Computed values

Q: What does harmonic transition-state theory on rev-vdW-DF2 give for the elementary step HI_ad → H_ad + I_ad on the Ru(0001) surface in the presence of 2.9 coadsorbed CH2CHCH2 per nm² (lateral cell area: 1.02 nm²) (remark: this method missed its lab check on clean surfaces' barriers)?
A: The log10 k_fwd (s⁻¹) at 200 °C is 11.0, the log10 k_fwd (s⁻¹) at 300 °C is 11.3, the log10 k_fwd (s⁻¹) at 400 °C is 11.5 and the log10 of the reverse rate constant in s⁻¹ at 300 °C, per site at unit coverages is -8.3.

Q: What does harmonic transition-state theory on optB88-vdW//rev-vdW-DF2 give for the dissociation of Ru(CH3C(CH2)CH3)Cl(CO)3* into RuCl(CO)3* and CH3C(CH2)CH3* on Al/Ru-terminated RuAl(110) (remark: the same calculation in rev-vdW-DF2 missed its lab check on barriers; a ligand is bound by another atom than usual; the barrier may be far too high, as the path may not begin at the reactant's lowest pose)?
A: The log10 k_fwd (s⁻¹) at 200 °C is 2.0, the log10 k_fwd (s⁻¹) at 300 °C is 4.2 and the log10 k_fwd (s⁻¹) at 400 °C is 5.8.

Task: estimate the harmonic transition-state theory on RPBE//rev-vdW-DF2 result for SiH2I2(ads) → SiH2I(ads) + I(ads) on acac-precovered (2.6 nm⁻²) Co/Si-terminated CoSi(100) (1.56 nm² cell, acac: acetylacetonate) (remark: it may split as it lands; the reactant is unbound in this method, so this means little).
Answer: log10 k_fwd (s⁻¹) at 200 °C 10.1, log10 k_fwd (s⁻¹) at 300 °C 10.6 and log10 k_fwd (s⁻¹) at 400 °C 10.9

Q: What does harmonic transition-state theory on RPBE//rev-vdW-DF2 give for the reaction AlH2(EtCp)* → AlH(EtCp)* + H* on Al-terminated NiAl(100) (remark: an adsorbate's ring lies on the surface, and has nearly left its metal)?
A: The log10 k_fwd (s⁻¹) at 200 °C is 6.9, the log10 k_fwd (s⁻¹) at 300 °C is 8.0, the log10 k_fwd (s⁻¹) at 400 °C is 8.9 and the log10 of the reverse rate constant in s⁻¹ at 300 °C, per site at unit coverages is 6.7.

Q: What does harmonic transition-state theory on rev-vdW-DF2 give for the reaction Rh(CH2CHCHCH2)(Cp)* → Rh(Cp)* + CH2CHCHCH2* on Rh(111) precovered with 5.7 NH per nm² (1.57 nm² cell) (remark: this method missed its lab check on clean surfaces' barriers; an adsorbate's ring lies on the surface, and has nearly left its metal; an adsorbed state may be short-lived; the barrier may be too high, as the path starts above the reactants' lowest state; the saddle has no imaginary mode on a rigid slab; DFT didn't follow the whole path; may be too fast, as any rise to the separated fragments isn't counted)?
A: The log10 k_fwd (s⁻¹) at 200 °C is 3.3, the log10 k_fwd (s⁻¹) at 300 °C is 5.0 and the log10 k_fwd (s⁻¹) at 400 °C is 6.2.

Q: What does harmonic transition-state theory on rev-vdW-DF2 give for the reaction NH3* + Cl* → NH2* + HCl* on Ir(111) precovered with 7.8 Cl per nm² (1.03 nm² cell) (remark: this method missed its lab check on clean surfaces' barriers; the layer rearranges into a higher form than its reference, and a lower one may exist; the barrier may be too high, as the path starts above the reactants' lowest state; the search may have missed a lower arrangement of the layer)?
A: The lg(kf/s⁻¹) at 200 °C, site-normalised, unit coverages is -2.1, the lg(kf/s⁻¹) at 300 °C, site-normalised, unit coverages is 1.0, the lg(kf/s⁻¹) at 400 °C, site-normalised, unit coverages is 3.2 and the log10 of the reverse rate constant in s⁻¹ at 300 °C, per site at unit coverages is 11.4.

Q: What does harmonic transition-state theory on RPBE//rev-vdW-DF2 give for the reaction Hf(NH2)CpCl* → HfCpCl* + NH2* on Hf/N-terminated HfN(100)?
A: The log10 k_fwd (s⁻¹) at 200 °C is 1.9, the log10 k_fwd (s⁻¹) at 300 °C is 3.7, the log10 k_fwd (s⁻¹) at 400 °C is 5.1 and the log10 of the reverse rate constant in s⁻¹ at 300 °C, per site at unit coverages is 9.1.

Q: What does harmonic transition-state theory on r²SCAN+rVV10//rev-vdW-DF2 give for the reaction HCOOH* + Br* → HCOO* + HBr* on Mo(111) (remark: the same calculation in rev-vdW-DF2 missed its lab check on barriers; the path's real top is probably higher; only an estimate, as no saddle converged)?
A: The lg(kf/s⁻¹) at 200 °C, site-normalised, unit coverages is -3.0, the lg(kf/s⁻¹) at 300 °C, site-normalised, unit coverages is -0.1, the lg(kf/s⁻¹) at 400 °C, site-normalised, unit coverages is 2.0 and the log10 of the reverse rate constant in s⁻¹ at 300 °C, per site at unit coverages is 12.7.

Q: What does harmonic transition-state theory on optB88-vdW//rev-vdW-DF2 give for dissociation of adsorbed SiH3Cl into SiH2Cl* and H* on Si-terminated NiSi2(111) bearing 1.7 PF3 per nm² (lateral cell area: 1.15 nm²) (remark: the same calculation in rev-vdW-DF2 missed its lab check on clean surfaces' barriers)?
A: The log10 k_fwd (s⁻¹) at 200 °C is 4.5, the log10 k_fwd (s⁻¹) at 300 °C is 5.7, the log10 k_fwd (s⁻¹) at 400 °C is 6.6 and the log10 of the reactive uptake coefficient at 300 °C, excluding site blocking by the layer is -5.7.

Q: What does harmonic transition-state theory on rev-vdW-DF2 give for the reaction Co(iPr-amd)2* + H* → Co(iPr-amd)* + HiPr-amd* on Co(0001) (HiPr-amd: N,N'-diisopropylacetamidine, iPr-amd: N,N'-diisopropylacetamidinate) (remark: this method missed its lab check on barriers; a lower minimum lies just before the saddle; DFT didn't follow the whole path)?
A: The lg(kf/s⁻¹) at 200 °C, site-normalised, unit coverages is 4.2, the lg(kf/s⁻¹) at 300 °C, site-normalised, unit coverages is 6.0 and the lg(kf/s⁻¹) at 400 °C, site-normalised, unit coverages is 7.2.

Q: What does harmonic transition-state theory on optB88-vdW//rev-vdW-DF2 give for the reaction Pt(CH3)(cod)* → Pt(cod)* + CH3* on Pt(111) (cod: 1,5-cyclooctadiene) (remark: the same calculation in rev-vdW-DF2 missed its lab check on barriers)?
A: The log10 k_fwd (s⁻¹) at 200 °C is 8.4, the log10 k_fwd (s⁻¹) at 300 °C is 9.3, the log10 k_fwd (s⁻¹) at 400 °C is 9.9 and the log10 of the reverse rate constant in s⁻¹ at 300 °C, per site at unit coverages is 0.7.

Q: What does harmonic transition-state theory on rev-vdW-DF2 give for the reaction CuO(iPr-amd)* → CuO* + iPr-amd* on Cu(111) (iPr-amd: N,N'-diisopropylacetamidinate) (remark: this method missed its lab check on barriers; the saddle has no imaginary mode on a rigid slab)?
A: The log10 k_fwd (s⁻¹) at 200 °C is 3.6, the log10 k_fwd (s⁻¹) at 300 °C is 5.2, the log10 k_fwd (s⁻¹) at 400 °C is 6.3 and the log10 of the reverse rate constant in s⁻¹ at 300 °C, per site at unit coverages is 11.2.

Q: What does harmonic transition-state theory on optB88-vdW//rev-vdW-DF2 give for I loss from SiI2N(CH3)2* to give SiIN(CH3)2* and I* on the Si-terminated (210) facet of HfSi (axis convention b < c < a) (remark: the same calculation in rev-vdW-DF2 missed its lab check on barriers; no saddle, as the path falls straight to the products)?
A: The log10 k_fwd (s⁻¹) at 200 °C is 11.6, the log10 k_fwd (s⁻¹) at 300 °C is 11.8, the log10 k_fwd (s⁻¹) at 400 °C is 12.0 and the log10 of the reverse rate constant in s⁻¹ at 300 °C, per site at unit coverages is 9.4.

Task: estimate the harmonic transition-state theory on optB88-vdW//rev-vdW-DF2 result for the reaction AlH3(N(CH3)3)* → AlH3* + N(CH3)3* on Al-terminated D023-ZrAl3(110) (remark: the same calculation in rev-vdW-DF2 missed its lab check on barriers).
Answer: log10 k_fwd (s⁻¹) at 200 °C 6.0, log10 k_fwd (s⁻¹) at 300 °C 7.2, log10 k_fwd (s⁻¹) at 400 °C 8.1, log10 of the reverse rate constant in s⁻¹ at 300 °C, per site at unit coverages 5.0 and log10 of the reactive uptake coefficient per gas-surface collision at T = 300 °C 0.0

Q: What does harmonic transition-state theory on optB88-vdW//rev-vdW-DF2 give for the reaction SiH3N(CH3)2* → SiH2N(CH3)2* + H* on Si-terminated CoSi2(111) precovered with 2.7 Me-amd per nm² (1.49 nm² cell, Me-amd: N,N'-dimethylacetamidinate) (remark: the same calculation in rev-vdW-DF2 missed its lab check on clean surfaces' barriers; an adsorbed state may be short-lived; the layer has a lower arrangement that the search missed; may be too fast, as any rise to the separated fragments isn't counted)?
A: The log10 k_fwd (s⁻¹) at 200 °C is 3.7, the log10 k_fwd (s⁻¹) at 300 °C is 5.0 and the log10 k_fwd (s⁻¹) at 400 °C is 6.0.

Q: What does harmonic transition-state theory on r²SCAN+rVV10//rev-vdW-DF2 give for Si3H8(ads) → SiH3SiHSiH3(ads) + H(ads) on iPr-amd-precovered (1.3 nm⁻²) Ni/Si-terminated NiSi(111) (1.54 nm² cell, iPr-amd: N,N'-diisopropylacetamidinate) (remark: the same calculation in rev-vdW-DF2 missed its lab check on clean surfaces' barriers; an adsorbed state may be short-lived; only a state on top of the layer, and a chemisorbed one may have been missed; it may split as it lands; a lower path, on which other bonds change too, may exist)?
A: The log10 k_fwd (s⁻¹) at 200 °C is 7.6, the log10 k_fwd (s⁻¹) at 300 °C is 8.3 and the log10 k_fwd (s⁻¹) at 400 °C is 8.8.

Q: What does harmonic transition-state theory on optB88-vdW//rev-vdW-DF2 give for the reaction SiF3N(CH3)2* → N(CH3)2* + SiF3* on Mo/Si-terminated tetragonal MoSi2(110) (remark: the same calculation in rev-vdW-DF2 missed its lab check on barriers; DFT didn't follow the whole path)?
A: The log10 k_fwd (s⁻¹) at 200 °C is 7.6, the log10 k_fwd (s⁻¹) at 300 °C is 8.4, the log10 k_fwd (s⁻¹) at 400 °C is 8.9, the log10 of the reverse rate constant in s⁻¹ at 300 °C, per site at unit coverages is 1.9 and the log10 of the reactive uptake coefficient per gas-surface collision at T = 300 °C is -2.9.

Task: estimate the harmonic transition-state theory on optB88-vdW//rev-vdW-DF2 result for the reaction Si2H6* → 2 SiH3* on Si-terminated IrSi(011) (axes b < a < c) precovered with 4.4 PF3 per nm² (1.57 nm² cell) (remark: the same calculation in rev-vdW-DF2 missed its lab check on clean surfaces' barriers; only an estimate, as no saddle converged; further bonds break past the saddle).
Answer: log10 k_fwd (s⁻¹) at 200 °C -5.3, log10 k_fwd (s⁻¹) at 300 °C -2.6, log10 k_fwd (s⁻¹) at 400 °C -0.6 and log10 of the reactive uptake coefficient at 300 °C, excluding site blocking by the layer -14.0

Q: What does harmonic transition-state theory on RPBE//rev-vdW-DF2 give for CH2CHCHC* → CHCHCHC* + H* on Al/Cu-terminated η2-CuAl(001) (axes b < c < a)?
A: The log10 k_fwd (s⁻¹) at 200 °C is 2.3, the log10 k_fwd (s⁻¹) at 300 °C is 4.2, the log10 k_fwd (s⁻¹) at 400 °C is 5.5 and the log10 of the reverse rate constant in s⁻¹ at 300 °C, per site at unit coverages is 7.3.

Task: estimate the harmonic transition-state theory on RPBE//rev-vdW-DF2 result for the reaction Cu(hfac)(cod)* → Cu(cyclo[CCH2CH2CHCHCH2CH2CH])(hfac)* + H* on Al-terminated θ-CuAl2(001) precovered with 13.7 H per nm² (1.83 nm² cell, cod: 1,5-cyclooctadiene, hfac: hexafluoroacetylacetonate) (remark: the surface itself rearranges; the layer rearranges into a higher form than its reference, and a lower one may exist; an adsorbed state may be short-lived; it may split as it lands; the barrier may be too high, as the path starts above the reactants' lowest state; may include a further rebuilding of the surface; a lower path, on which other bonds change too, may exist; may be too fast, as any rise to the separated fragments isn't counted).
Answer: log10 k_fwd (s⁻¹) at 200 °C -19.4, log10 k_fwd (s⁻¹) at 300 °C -13.9 and log10 k_fwd (s⁻¹) at 400 °C -9.9